Calculated properties

LAK on r2SCAN geometries gives a Ga atom (bonded to 5 O; 3.74 Å from the defect) at interstitial H (charge -1; as H on metal; nearest metals Ga at 1.6 Å, In at 2.1 Å, Zn at 2.6 Å, Zn at 3.2 Å and Zn at 3.3 Å) in amorphous InGaZnO4 (cooled at 3 K/ps) (remark: such values missed their lab check; a learned potential made the glass; usually not the lowest form at this charge; includes a lasting rearrangement of the glass) a C_Q (e²qQ/h) of ⁷¹Ga of 22.9 MHz.
HSE06 on r2SCAN geometries predicts that a Ga atom (bonded to 4 O; 3.74 Å from the defect) at an O vacancy (charge +2; the missing O was bonded to 1 Ga and 2 Zn; nearest metals Ga at 1.8 Å, Zn at 2.6 Å, Zn at 3.0 Å, Zn at 3.3 Å and Zn at 3.5 Å) in amorphous In-Ga-Zn-O (In:Ga:Zn = 1:3:6) (remark: such values missed their lab check; a learned potential made the glass; includes a lasting rearrangement of the glass; the sign means little, as η is near 1) has a C_Q (e²qQ/h) of ⁷¹Ga of 14.5 MHz.